Ca<sub>2</sub>CuRh<sub>3</sub>O<sub>8</sub> in Cm was studied in DFT-r2SCAN, where its V/N equals 12.7 Å3/atom.
Within DFT-r2SCAN, LaIr<sub>2</sub>GeAs in P4/nmm is found to have a formation energy of -0.91 eV/atom.
Within DFT-r2SCAN, La3Si2 in Immm is found to have a spectral width of the indefinite-permittivity range of 0.00 eV and an average interband contribution to Im(ε) in the 800–2500 nm range of 30.
Li3Pa3VSe8 in R-3m was studied in DFT-r2SCAN, where its band center ε_4p − E<sub>F</sub> of occupied Se states equals -3.55 eV.
V<sub>2</sub>MoCr in P4/mmm was studied in DFT-r2SCAN, where its EFG V<sub>zz</sub> (V) equals -0.09 ×10²¹ V/m², its V quadrupolar asymmetry parameter η<sub>Q</sub> equals 0.00, its magnitude of e²qQ/h at the V site equals 0.111 MHz, its V NQR frequency ν<sub>NQR</sub> (highest line) equals 0.024 MHz, its EFG V<sub>zz</sub> (Mo) equals -0.84 ×10²¹ V/m² and its Mo quadrupolar asymmetry parameter η<sub>Q</sub> equals 0.00.
Within DFT-r2SCAN, ZrPt<sub>3</sub>Al<sub>2</sub> in P6<sub>3</sub>/mmc is found to have a magnitude of e²qQ/h at the Al site of 5.55 MHz and an Al NQR frequency ν<sub>NQR</sub> (highest line) of 1.67 MHz.
barium tetrafluoroborate in C2/m was studied in r2SCAN+SOC, where its SOC-induced valence-band spin splitting equals 0.00 meV, its linear-in-k valence-band spin-splitting parameter equals 0.00 eV Å, its spin splitting of the conduction band equals 0.00 meV and its spin-splitting parameter α of the conduction band equals 0.00 eV Å.
Within DFT-r2SCAN, YMgZn in Pnma is found to have an EFG V<sub>zz</sub> (Y) of -2.29 ×10²¹ V/m², an Y quadrupolar asymmetry parameter η<sub>Q</sub> of 0.08, an EFG V<sub>zz</sub> (Mg) of 0.38 ×10²¹ V/m², a Mg quadrupolar asymmetry parameter η<sub>Q</sub> of 0.56, a magnitude of e²qQ/h at the Mg site of 1.84 MHz and a Mg NQR frequency ν<sub>NQR</sub> (highest line) of 0.522 MHz.
VNi<sub>9</sub>Ga<sub>2</sub> in P4/mmm was studied in DFT-r2SCAN, where its unscreened Drude plasma frequency ħω_p equals 2.45 eV, its smallest principal value of unscreened ħω_p equals 2.21 eV, its position of the lowest plasmon resonance equals 13.29 eV, its localized surface plasmon resonance quality factor −ε<sub>1</sub>/ε<sub>2</sub> at 633 nm equals 0.42, its solar absorptance of an opaque sample equals 32 % and its daylight transmittance of a 10 nm film equals 14 %.
Rb<sub>3</sub>CmO<sub>4</sub> in P2/c was studied in DFT-r2SCAN, where its m*<sub>DOS</sub> (electrons) equals 2.3 m₀, its electron effective density of states (Nc) at 300 K equals 8.9e+19 per cm³, its splitting between the lowest CB and the next like-spin CB equals 0.04 eV, its exchange splitting between the conduction band minima of the two spin channels equals 1.98 eV, its effective mass of a hole (m*<sub>h</sub>) equals 2.6 m₀ and its effective hole mass for density of states calculations equals 2.9 m₀.
Within DFT-r2SCAN, Ca<sub>3</sub>Pt<sub>7</sub>Ga<sub>2</sub> in R-3m is found to have an Im ε<sub>inter</sub> at ħω = 0.5 eV of 66, an Im ε<sub>inter</sub> at ħω = 0.75 eV of 55, an Im ε<sub>inter</sub> at ħω = 1 eV of 53, an Im ε<sub>inter</sub> at ħω = 1.25 eV of 44, an Im ε<sub>inter</sub> at ħω = 1.5 eV of 27 and an Im ε<sub>inter</sub> at ħω = 2 eV of 20.
Within DFT-HSE06, CrV<sub>5</sub>(PO<sub>4</sub>)<sub>6</sub> in P1 is found to have a max. abs. magnetic moment per Cr atom (within atomic spheres) of 2.40 μ_B and a max. abs. magnetic moment per V atom (within atomic spheres) of 1.58 μ_B.